Simulation summary

| crystal | theory | remark | calculated Eg of the dielectric [eV] |
|---|---|---|---|
| a-Ga₀.₆Zr₀.₄O₁.₇ on 4H-SiC | dielectric-dependent PBE0 | a learned potential made the glass | 5.29 |
| a-Al₀.₅Ta₀.₅O₁.₂₂N₀.₅₂ on GaN | dielectric-dependent PBE0 | a learned potential made the glass | 4.48 |
| a-Al₀.₇Si₀.₃O₀.₆₆N₀.₆₆ on 4H-SiC | dielectric-dependent PBE0 | a learned potential made the glass | 5.37 |
| a-Ba₂La₂O₅ on 4H-SiC | dielectric-dependent PBE0 | a learned potential made the glass | 4.25 |